First-principles data

| Formula | Symmetry | Theory | Result |
|---|---|---|---|
| dicalcium ruthenate | Pbca | DFT-r2SCAN | max. AM spin splitting 0.01 eV; avg. altermagnetic splitting ΔE_avg 0.001 eV; energy gain of the most stable altermagnetic configuration over the lowest non-altermagnetic one 0.5 meV per magnetic atom |
| MnGeIrO6 | P-42_1m | DFT-r2SCAN | max. AM spin splitting 0.36 eV; avg. altermagnetic splitting ΔE_avg 0.073 eV; energy gain of the most stable altermagnetic configuration over the lowest non-altermagnetic one 14.0 meV per magnetic atom |
| KOsWO6 | Imma | r2SCAN+rVV10 | max. AM spin splitting 0.26 eV; avg. altermagnetic splitting ΔE_avg 0.030 eV; energy gain of the most stable altermagnetic configuration over the lowest non-altermagnetic one 4.9 meV per magnetic atom |
| KMo2F7 | C2 | DFT-r2SCAN | max. AM spin splitting 0.04 eV; avg. altermagnetic splitting ΔE_avg 0.010 eV; energy gain of the most stable altermagnetic configuration over the lowest non-altermagnetic one 0.0 meV per magnetic atom |
| KPdRuF7 | C2/c | DFT-r2SCAN | max. AM spin splitting 0.26 eV; avg. altermagnetic splitting ΔE_avg 0.045 eV; energy gain of the most stable altermagnetic configuration over the lowest non-altermagnetic one 1.2 meV per magnetic atom |
| CoCrO(AsO4) | C2/c | r2SCAN+U | max. AM spin splitting 0.56 eV; avg. altermagnetic splitting ΔE_avg 0.098 eV; energy gain of the most stable altermagnetic configuration over the lowest non-altermagnetic one 7.5 meV per magnetic atom |
| Mn2PoTe | P-6m2 | r2SCAN+rVV10 | max. AM spin splitting 1.15 eV; avg. altermagnetic splitting ΔE_avg 0.262 eV; energy gain of the most stable altermagnetic configuration over the lowest non-altermagnetic one 35.8 meV per magnetic atom |
| CeMoO3 | R3c | r2SCAN+U | max. AM spin splitting 0.11 eV; energy gain of the most stable altermagnetic configuration over the lowest non-altermagnetic one 3.2 meV per magnetic atom |
| Fe2O(AsO4) | C2/c | r2SCAN+U | max. AM spin splitting 0.37 eV; avg. altermagnetic splitting ΔE_avg 0.090 eV |
| CuNi(TeO3)2 | P2_1/c | DFT-r2SCAN | max. AM spin splitting 0.21 eV; avg. altermagnetic splitting ΔE_avg 0.030 eV; energy gain of the most stable altermagnetic configuration over the lowest non-altermagnetic one 0.3 meV per magnetic atom |
| CoGeO2(OH)2 | Fdd2 | r2SCAN+U | max. AM spin splitting 0.34 eV; avg. altermagnetic splitting ΔE_avg 0.063 eV; energy gain of the most stable altermagnetic configuration over the lowest non-altermagnetic one 0.0 meV per magnetic atom |
| NiAs-type manganese monoxide | P6_3/mmc | r2SCAN+U | max. AM spin splitting 0.76 eV; avg. altermagnetic splitting ΔE_avg 0.100 eV; energy gain of the most stable altermagnetic configuration over the lowest non-altermagnetic one 2.4 meV per magnetic atom |
| Co2(PO4)(OH) | Cc | DFT-r2SCAN | max. AM spin splitting 0.44 eV; avg. altermagnetic splitting ΔE_avg 0.075 eV; energy gain of the most stable altermagnetic configuration over the lowest non-altermagnetic one 12.3 meV per magnetic atom |
| InCrCl3 | Cc | r2SCAN+U+rVV10 | max. AM spin splitting 0.22 eV; avg. altermagnetic splitting ΔE_avg 0.064 eV; energy gain of the most stable altermagnetic configuration over the lowest non-altermagnetic one 16.3 meV per magnetic atom |
| vanadium(IV) fluoride | Pmna | r2SCAN+U+rVV10 | max. AM spin splitting 0.01 eV; avg. altermagnetic splitting ΔE_avg 0.002 eV; energy gain of the most stable altermagnetic configuration over the lowest non-altermagnetic one 0.0 meV per magnetic atom |
| Fe3V2SbO12 | Cc | r2SCAN+U | max. AM spin splitting 0.40 eV; avg. altermagnetic splitting ΔE_avg 0.081 eV; energy gain of the most stable altermagnetic configuration over the lowest non-altermagnetic one 20.7 meV per magnetic atom |